LDA gives GeSiS2Se2 (P1) (P1 order with 67% unlike pairs) a volumetric mass density of 3.869 g/cc and a mean nearest-neighbour distance of 2.194 Å. r²SCAN predicts that Rb2AgI3 (#164) has a volumetric mass density of 4.394 g/cc, a mean nearest-neighbour distance of 3.402 Å, a lattice constant a of 4.813 Å, a unit-cell edge length c of 12.42 Å and a Rb-site bond length averaged over the 6 nearest neighbours of 3.629 Å. As measured, Rb2AgI3 (K2AgI3 type, Pnma) has a density of 4.23 g/cm³ (single crystal, measured density). PBE gives manganese bismuth (#194) a volumetric mass density of 9.524 g/cc, a mean nearest-neighbour distance of 2.868 Å, a lattice constant a of 4.306 Å, a unit-cell edge length c of 5.731 Å and a Bi-site bond length averaged over the 6 nearest neighbours of 2.869 Å. Experiment gives MnBi (P63/mmc) a density of 8.8 g/cm³ (hexagonal) and a = 4.287, c = 6.126 Å (NiAs type, 300 K). PBE gives ordered Ge2.5Si0.5N4 (#216) (-3% (001) biaxial strain) a volumetric mass density of 6.231 g/cc, a mean nearest-neighbour distance of 1.869 Å, a distance from germanium to the closest atom in its first coordination shell of 1.871 Å, a maximum distance from Ge to its first-shell neighbors of 2.069 Å and an out-of-plane strain ε_⊥ for the (001) orientation of 2.474 %. r²SCAN gives LaSr2NbO6 (#123) a volumetric mass density of 5.175 g/cc, a mean nearest-neighbour distance of 2.255 Å, a lattice constant a of 4.327 Å, a unit-cell edge length c of 8.620 Å and a Sr-site bond length averaged over the 12 nearest neighbours of 3.060 Å. PBEsol gives half-Heusler ScPdSb (#216) (+1.5% (110) biaxial strain) a volumetric mass density of 7.156 g/cc, a mean nearest-neighbour distance of 2.724 Å, a distance from scandium to the closest atom in its first coordination shell of 2.722 Å, a maximum distance from Sc to its first-shell neighbors of 2.760 Å and an out-of-plane strain ε_⊥ for the (110) orientation of -1.212 %. PBE+D3(BJ) predicts that ordered ReS1.5Te0.5 (#44) has a volumetric mass density of 8.607 g/cc, a mean nearest-neighbour distance of 2.433 Å, a lattice constant a of 3.161 Å, a unit-cell parameter b of 24.29 Å, a unit-cell edge length c of 5.992 Å and a Re-site bond length averaged over the 6 nearest neighbours of 2.477 Å. PBEsol predicts that Ag3Au3Sn2 (Pm) has a volumetric mass density of 13.05 g/cc, a mean nearest-neighbour distance of 2.894 Å, a lattice constant a of 5.112 Å, a unit-cell parameter b of 4.847 Å, a unit-cell edge length c of 5.914 Å and a β (conventional cell) of 90.04 degrees. PBEsol predicts that MoPtSi (#107) has a volumetric mass density of 12.48 g/cc, a mean nearest-neighbour distance of 2.548 Å, a lattice constant a of 2.955 Å, a unit-cell edge length c of 9.723 Å and a Pt-site bond length averaged over the 10 nearest neighbours of 2.742 Å. rev-vdW-DF2 predicts that Ag2PbPI (#156) has a volumetric mass density of 7.264 g/cc, a mean nearest-neighbour distance of 2.680 Å, a lattice constant a of 4.365 Å, a unit-cell edge length c of 8.047 Å and a P-site bond length averaged over the 7 nearest neighbours of 2.709 Å. PBE predicts that cubic cesium tin bromide (uniaxial strain ε = -2% along [110]) has a volumetric mass density of 3.974 g/cc, a mean nearest-neighbour distance of 3.178 Å, a distance from cesium to the closest atom in its first coordination shell of 4.096 Å, a maximum distance from Cs to its first-shell neighbors of 4.235 Å and a mean strain normal to the load axis of 0.729 %. PBEsol gives Pb3Zn3S5Se (#156) a volumetric mass density of 5.684 g/cc, a mean nearest-neighbour distance of 2.487 Å, a lattice constant a of 3.891 Å, a unit-cell edge length c of 23.55 Å and a Pb-site bond length averaged over the 4 nearest neighbours of 2.856 Å. PBEsol predicts that BAl7N8 (Cm) has a volumetric mass density of 3.290 g/cc, a mean nearest-neighbour distance of 1.791 Å, a lattice constant a of 9.779 Å, a unit-cell parameter b of 6.103 Å, a unit-cell edge length c of 5.273 Å and a β (conventional cell) of 90.08 degrees. PBE gives W2TeO9 (#65) a volumetric mass density of 5.845 g/cc, a mean nearest-neighbour distance of 1.913 Å, a lattice constant a of 7.433 Å, a unit-cell parameter b of 12.77 Å, a unit-cell edge length c of 3.826 Å and a Te-site bond length averaged over the 6 nearest neighbours of 1.925 Å. PBE predicts that Ti2Nb2MoC5 (#166) has a volumetric mass density of 6.809 g/cc, a mean nearest-neighbour distance of 2.195 Å, a lattice constant a of 3.118 Å, a unit-cell edge length c of 38.02 Å and a Ti-site bond length averaged over the 6 nearest neighbours of 2.190 Å. PBEsol predicts that TiSi3O8 (#65) has a volumetric mass density of 4.243 g/cc, a mean nearest-neighbour distance of 1.794 Å, a lattice constant a of 6.026 Å, a unit-cell parameter b of 6.122 Å, a unit-cell edge length c of 5.519 Å and a Ti-site bond length averaged over the 6 nearest neighbours of 1.920 Å. PBE+D3(BJ) predicts that LiTi3O6 (#164) has a volumetric mass density of 3.835 g/cc, a mean nearest-neighbour distance of 2.005 Å, a lattice constant a of 2.956 Å, a unit-cell edge length c of 14.10 Å and a mean first-shell distance ⟨R⟩ for the O site of 2.049 Å. PBEsol predicts that WC-type vanadium nitride (#187) has a volumetric mass density of 6.453 g/cc, a mean nearest-neighbour distance of 2.043 Å, a lattice constant a of 2.712 Å, a unit-cell edge length c of 2.623 Å and a V-site bond length averaged over the 6 nearest neighbours of 2.043 Å. Experiment gives VN (B1 rock-salt, Fm-3m) a density of 6.04 g/cm³ (directly measured, not X-ray). PBE predicts that CuAlCr4S8 (F-43m) (+0.75% biaxial strain in the (001) plane) has a volumetric mass density of 3.697 g/cc, a mean nearest-neighbour distance of 2.326 Å, a distance from sulfur to the closest atom in its first coordination shell of 2.303 Å, a maximum distance from S to its first-shell neighbors of 2.464 Å and an out-of-plane strain ε_⊥ for the (001) orientation of -0.715 %. PBEsol gives ScBiIn2O6 (#164) a volumetric mass density of 6.872 g/cc, a mean nearest-neighbour distance of 2.143 Å, a lattice constant a of 3.593 Å, a unit-cell edge length c of 12.53 Å and a Sc-site bond length averaged over the 6 nearest neighbours of 2.238 Å. PBEsol gives AlB3As4 (#215) (-1.5% (001) biaxial strain) a volumetric mass density of 4.790 g/cc, a mean nearest-neighbour distance of 2.140 Å, a distance from aluminum to the closest atom in its first coordination shell of 2.310 Å, a maximum distance from Al to its first-shell neighbors of 2.310 Å and an out-of-plane strain ε_⊥ for the (001) orientation of 1.038 %. PBEsol predicts that cubic perovskite potassium tantalate (uniaxial strain ε = +3% along [110]) has a volumetric mass density of 6.907 g/cc, a mean nearest-neighbour distance of 2.158 Å, a distance from oxygen to the closest atom in its first coordination shell of 1.989 Å, a maximum distance from O to its first-shell neighbors of 2.013 Å and a mean strain normal to the load axis of -0.759 %. When unstrained KTaO3 (cubic perovskite, Pm-3m) is measured, the density is 7.012 g/cm³. PBEsol gives zinc germanium nitride (#160) a volumetric mass density of 5.981 g/cc, a mean nearest-neighbour distance of 1.873 Å, a lattice constant a of 3.183 Å, a unit-cell edge length c of 15.76 Å and a mean first-shell distance ⟨R⟩ for the Ge site of 1.780 Å. PBEsol gives ordered EuSe0.5Te0.5 (#123) a volumetric mass density of 7.161 g/cc, a mean nearest-neighbour distance of 3.092 Å, a lattice constant a of 4.373 Å, a unit-cell edge length c of 6.189 Å and a Eu-site bond length averaged over the 6 nearest neighbours of 3.093 Å. PBEsol gives lead metastannate (#161) a volumetric mass density of 9.155 g/cc, a mean nearest-neighbour distance of 2.148 Å, a lattice constant a of 5.775 Å, a unit-cell edge length c of 14.09 Å and a Pb-site bond length averaged over the 6 nearest neighbours of 2.576 Å. Measurements on PbSnO3 (phase not stated) find a density of 8.1 g/cm³. PBE gives TiMoSi4 (#22) a volumetric mass density of 5.115 g/cc, a mean nearest-neighbour distance of 2.518 Å, a lattice constant a of 4.690 Å, a unit-cell parameter b of 8.281 Å, a unit-cell edge length c of 8.566 Å and a Mo-site bond length averaged over the 10 nearest neighbours of 2.669 Å. PBE+D3(BJ) predicts that TiReS4 (P-6m2) has a volumetric mass density of 5.684 g/cc, a mean nearest-neighbour distance of 2.404 Å, a lattice constant a of 3.257 Å, a unit-cell edge length c of 11.52 Å and a Ti-site bond length averaged over the 6 nearest neighbours of 2.413 Å. PBEsol gives cesium hexachlororhenate (#225) a volumetric mass density of 4.145 g/cc, a mean nearest-neighbour distance of 2.635 Å, a lattice constant a of 10.21 Å and a Cs-site bond length averaged over the 12 nearest neighbours of 3.616 Å. When it is measured, a = 10.26 Å (K2PtCl6 type). PBEsol predicts that GaAl2As3 (#119) has a volumetric mass density of 4.218 g/cc, a mean nearest-neighbour distance of 2.458 Å, a lattice constant a of 4.017 Å, a unit-cell edge length c of 17.01 Å and an As-site bond length averaged over the 4 nearest neighbours of 2.458 Å. PBE gives InBiFe2O6 (#146) a volumetric mass density of 7.248 g/cc, a mean nearest-neighbour distance of 2.025 Å, a lattice constant a of 5.468 Å, a unit-cell edge length c of 14.11 Å and an In-site bond length averaged over the 6 nearest neighbours of 2.224 Å. rev-vdW-DF2 gives CsCl-type lead selenide a volumetric mass density of 8.964 g/cc, a mean nearest-neighbour distance of 3.253 Å, a lattice constant a of 3.756 Å and a minimum Pb–neighbor distance d_min of 3.253 Å. Experimentally, PbSe (clausthalite, Fm-3m) has a density of 8.284 g/cm³ (single crystal). PBEsol gives LiAgO (#123) a volumetric mass density of 6.196 g/cc, a mean nearest-neighbour distance of 2.062 Å, a lattice constant a of 2.913 Å, a unit-cell edge length c of 4.132 Å and an O-site bond length averaged over the 9 nearest neighbours of 2.345 Å.